crystal; case; method; remark; shortest distance from the molecule's Cl to the surface's Ru [Å]; shortest distance from the molecule's Hf to the surface's O [Å]; height of the precursor's Hf above the undisturbed layer's top heavy atom [Å]; net Bader charge of the adsorbed molecule [e]
non-crystalline RuO₂ skin on Ru(0001) carrying 3.8 OH groups per nm² (native oxide of ruthenium, modelled); "HfCl4 adsorbed on a full inhibitor layer of pyridine (bound by pyridine → pyridine*; 1.9 per nm²), less one molecule per cell,, slab cell with a surface area of 1.57 nm²"; r2SCAN+rVV10; "a better pose may have been missed; one patch of a glass that a learned potential made"; 2.76; 2.08; -2.4; -0.08